polar orthorhombic (Pca21) HfO2 with La on 3.12% of the cation sites and V on 3.12% of the cation sites, stress-free, one quasi-random Hf30LaVO64 cell, uniform polarization reversal with the polar and spacer layers swapping roles
functional: r2SCAN+rVV10
remark: this method missed its lab check; another path to the same state is lower; real films switch at far lower fields
E$_c$ (intrinsic, max. path slope, forward): 12.6 MV/cm
intrinsic coercive field for backward switching, from the steepest slope of the energy path: 14.4 MV/cm

the gas-phase dissociative ionization e⁻ + SiF3(OAc) → SiF3⁺ + OAc + 2 e⁻
functional: CCSD(T)//ωB97X-D3(BJ)
remark: not checked against measurements
E$_{th}$ (thermochemical, 0 K): 14.57 eV

amorphous ZrF$_4$, reaction ZrI2* + F* + HI(g) → ZrI3* + HF(g) at a top Zr atom (originally bonded to 6 F), 1.39 nm² surface cell
functional: ωB97M-V//r2SCAN+rVV10
remark: not checked against measurements; one site of one small amorphous model
reaction energy of the ligand's uptake: 0.81 eV

RhAl(001)/PbZr$_{0.5}$Ti$_{0.5}$O$_3$(001)/RhAl(001) capacitor (P4mm film, Rh-terminated electrodes) under short-circuit boundary conditions, 17 cation planes thick, ending in (Zr,Ti)O2, ordered alloy, CsCl-type RhAl strained to fit the film, abrupt single-domain model
functional: r2SCAN+rVV10
remark: not checked against measurements; the electrode is strained by up to 5.2%; carriers spilled into the film in r2SCAN+rVV10, so barriers and fields reflect a pinned band edge, not the interface
E$_⊥$ in the film (normal to the film plane, negative if opposing P): -4.4 MV/cm

monoclinic ZrO2 [P21/c], Ni on Zr's site, charge -1, spin 1/2, about C1 symmetry, nucleus: O with 1 Ni at 1.86 Å and 2 Zr at 2.07 to 2.08 Å, 1.86 Å from the atom with the most spin
functional: PBEsol on HSE06 geometries
a$_{iso}$(¹⁷O): -8.25 MHz
anisotropic part b of the ¹⁷O hyperfine interaction (A∥ = a$_{iso}$ + 2b): -2.24 MHz
¹⁷O nuclear quadrupole coupling e²Qq/h: -6.02 MHz
atomic spin population (Voronoi partitioning): 0.006 electrons

transition state for the gas-phase ligand-exchange reaction SiH$_2$ClCH$_3$ + AlH$_3$ → SiH$_3$Cl + AlH$_2$(CH$_3$), on the singlet potential energy surface
functional: ωB97X-D3(BJ)
length of the breaking Si–C bond: 2.13 angstrom
order of the breaking silicon-carbon bond from Mayer analysis: 0.65
length of the breaking Al–H bond: 1.66 angstrom
order of the breaking aluminum-hydrogen bond from Mayer analysis: 0.46
Si···H separation in the nascent bond: 1.67 angstrom
Mayer bond index for the forming Si-H bond: 0.44

stibnite Sb2S3 [Pnma], Mo on Sb's site, on the 4c site with 5 S neighbours at a mean 2.70 Å
functional: HSE06
remark: a charge may not be stable
free-to-bound emission linewidth at room temperature (electron capture in charge state +1): 0.32 eV

antiferrodistortive strontium titanate, vanadium atom occupying a Ti lattice site, net charge +1 e
functional: r²SCAN
remark: such values missed their lab check
initial-state ΔBE(O 1s) w.r.t. perfect crystal (one atom at r = 1.8 Å from defect center, 3rd highest value of 3 site types at this r): 0.57 eV
initial-state O 1s core-level shift (ΔBE) from pristine bulk for one atom in the shell 1.8 Å from the defect center, ranked 2nd of the shell's 3 site classes by decreasing value: 0.64 eV
oxygen 1s initial-state core-level shift (CLS) in binding energy with respect to the pristine crystal, for the one atom with the highest value among 3 inequivalent types 1.8 Å from the center of the defect: 0.70 eV
O 1s BE(defective) − BE(pristine), initial state only, 2-atom mean for the lower-valued of 2 kinds of site at 2.0 Å from the defect centre: 0.08 eV
initial-state O 1s core-level binding energy shift relative to the pristine crystal for an atom 2.0 Å from the defect center (higher value of 2 inequivalent site types at that distance): 0.14 eV
O 1s E$_B$(defective) − E$_B$(pristine) in the initial-state picture for an atom 4.3 Å from the defect centre: 0.10 eV

gaseous Ti(NMe2)2(OH), name: bis(dimethylamido)(hydroxo)titanium
functional: binary-encounter-Bethe (BEB) theory on Hartree-Fock orbitals with an ωB97M-V threshold
remark: not checked against measurements
⟨σ$_{ion}$ v⟩ for Maxwellian electrons at kT_e = 2 eV: 8.2e-16 m³/s
⟨σ$_{ion}$ v⟩ for Maxwellian electrons at kT_e = 3 eV: 5e-15 m³/s

Ti substituting for Al at the coincidence interface of Al3Sc(111) with two sheets of graphene, one solute atom per 0.87 nm², matched at 3:16 surface cells, rotated by 30°, graphene strained by 1.8% and 1.8%
functional: r2SCAN+rVV10
remark: not checked against measurements; an idealized interface, with no sites tried inside the graphene
E$_{seg}$^FS, substitutional solute from bulk Al$_3$Sc to the Al$_3$Sc fracture surface (negative = bound): 0.05 eV

the reaction MoOCl4* → MoCl4* + O* on Si-terminated Mo3Si(110) precovered with 8.9 Si per nm², 1.35 nm² cell
functional: r2SCAN+rVV10//rev-vdW-DF2
remark: the same calculation in rev-vdW-DF2 missed its lab check on clean surfaces' barriers; the surface itself rearranges; only an estimate, as no saddle converged; it binds differently on the clean surface
E$_{TS}$(covered) − E$_{TS}$(clean), both relative to the gas phase: 1.91 eV

reactant complex of the gas-phase reaction Al(CH3CH(CH3)O)(CH3)2 + SiF(OSiH3)3 → Al(CH3CH(CH3)O)(CH3)F + Si(CH3)(OSiH3)3, singlet; second reactant: a molecular model of a fluoride; surface modeled: silica
functional: r2SCAN-D4//ωB97X-D3(BJ)
remark: not checked against measurements
relative enthalpy ΔH at 298 K (isolated reactants taken as zero): -96.1 kJ/mol

complex between the products Mo(CH$_3$O)$_3$F$_3$ and HF of the gas-phase Mo(CH$_3$O)$_2$F$_4$ + CH$_3$OH protolysis, spin multiplicity 1
functional: PBE0-D3(BJ)//ωB97X-D3(BJ) (ωB97X-V for some structures)
remark: not checked against measurements
relative enthalpy ΔH at 298 K (isolated reactants taken as zero): -41.8 kJ/mol

β-Ga2O3 [C2/m], Ni on Ga's site, charge +1, on the Ga site with 6 O at 1.94 to 2.07 Å, atom: Ga with 6 O at 1.92 to 2.11 Å, 3.1 Å from the defect
functional: r2SCAN ΔSCF
remark: such values missed their lab check, which had only other elements
ΔE$_B$(Ga 2p) relative to the same site in the perfect lattice: 0.38 eV
ΔE$_B$(Ga 2p) relative to the perfect-crystal Ga site average: 0.34 eV
initial-state term of ΔE$_B$(Ga 2p) (defective minus perfect crystal, same site): 0.45 eV
core-hole screening component of the gallium 2p XPS chemical shift vs. the same crystallographic site in the defect-free crystal: -0.07 eV

4H-silicon carbide, Be atom occupying a Si lattice site complexed with a Sc atom occupying a Si lattice site, 4H polytype, charge 0, spin 1/2, on the quasi-cubic site of Si and the quasi-cubic site of Si, about C1 symmetry, nucleus: Be with 4 C at 1.76 to 1.91 Å, part of the defect, 1.91 Å from the atom with the most spin
functional: DD-PBE0 on HSE06 geometries
isotropic hyperfine coupling constant for ⁹Be: -0.48 MHz
⁹Be anisotropic hyperfine parameter b (A∥ = a + 2b): -1.68 MHz
atomic spin population (Voronoi partitioning): 0.113 electrons

sphalerite-type cadmium telluride, Cl atom occupying a Te lattice site complexed with a Cd monovacancy, charge -1, atom: Te with 3 Cd at 2.77 to 2.79 Å, 2.5 Å from the defect
functional: PBEsol ΔSCF on r2SCAN geometries
remark: such values missed their lab check, which had only other elements
Te 3d core-level shift (CLS) referenced to the ideal bulk crystal: -0.67 eV

m-hafnium oxide, Sn atom occupying a Hf lattice site complexed with N at an interstitial site, charge 0, spin 1/2, about C1 symmetry, nucleus: N with 1 O at 1.32 Å, 1 Sn at 2.09 Å and 2 Hf at 2.25 to 2.41 Å, part of the defect and with the most spin
functional: PBEsol on HSE06 geometries
isotropic hyperfine parameter A$_{iso}$ of ¹⁴N: 10.8 MHz
¹⁴N dipolar HFCC A$_{dip}$ (A∥ = A$_{iso}$ + 2A_dip): 25.4 MHz
atomic spin population (Voronoi partitioning): 0.488 electrons

V_O + H near the interface of a-La$_2$O$_3$ on a-SiO$_2$, 3.1 angstroms inside the La$_2$O$_3$ (amorphous) from interface 1
functional: r²SCAN
remark: one site in one model; a lower electronic state wasn't relaxed; not checked against measurements
E$_{bind}$ (> 0 if bound) relative to interstitial H 5.5 Å into amorphous La$_2$O$_3$, E$_F$ at CBM (a-La$_2$O$_3$): -0.15 eV

germanium [No. 227], ordered alloy with Al substituting for 1 of 16 Ge atoms, F-43m Ge$_{15}$Al cell, zero net charge, (111)[11-2] shear deformation with all other strains free to relax
functional: r²SCAN
remark: on a coarse k-mesh that may miss the band edges
E$_g$ at the highest stress reached in r2SCAN (highest filled to lowest empty state, 0 if the impurity supplies carriers): 0.00 eV

hafnium disilicide [No. 63], C49, cell axes c < a < b, [100] tensile loading with transverse stresses relaxed to zero
functional: r²SCAN
remark: not checked against measurements; in r2SCAN an instability sets in before the peak
engineering strain corresponding to the ideal tensile strength: 22.5 %

Rh(CH2CHCH2)3 adsorbed on Rh(111) precovered with 7.6 CO per nm², 1.57 nm² cell
functional: RPBE//rev-vdW-DF2
remark: the same calculation in rev-vdW-DF2 missed its lab check on clean surfaces; an adsorbed state may be short-lived
adsorption energy (negative values indicate binding): 0.11 eV

amorphous In-Ga-Zn oxide (In:Ga:Zn = 3:2:1), O atom (bonded to 2 Ga and 1 Zn; 2.55 Å from the defect) at an O vacancy with one H 2.9 Å away (charge -1; as H on metal; the missing O was bonded to 1 In, 1 Ga and 2 Zn; the metals nearest to the vacant site are Ga at 1.7 Å, In at 1.9 Å, Zn at 2.2 Å, Zn at 2.3 Å and In at 3.6 Å)
functional: LAK on r2SCAN geometries
remark: such values missed their lab check; a learned potential made the glass; it may ionize in a larger cell; metals trap two of the electrons, and in HSE06 such forms are almost never as stable as charge +1
nuclear quadrupole coupling constant C_Q of ¹⁷O: 5.40 MHz

zinc-blende gallium arsenide [No. 216], Sn atom occupying a Ga lattice site complexed with a Ga monovacancy, charge 0, spin 1, about Cs symmetry, nucleus: Sn with 4 As at 2.58 to 2.61 Å, part of the defect, 5.93 Å from the atom with the most spin
functional: DD-PBE0 on HSE06 geometries
remark: probably depends on the cell's size; the isotropic part lacks core polarization
a$_{iso}$(¹¹⁹Sn): -17.5 MHz
A$_{dip}$(¹¹⁹Sn) (A∥ = A$_{iso}$ + 2A_dip): -5.01 MHz

zircon-type ZrSiO$_4$, P atom occupying a Si lattice site, charge 0, spin 1/2, about Cs symmetry, nucleus: P with 4 O at 1.52 to 1.55 Å, part of the defect, 3.69 Å from the atom with the most spin
functional: PBEsol on HSE06 geometries
remark: this charge is never the stable one; not a gapped ground state in this method
atomic spin population (Voronoi partitioning): 0.012 electrons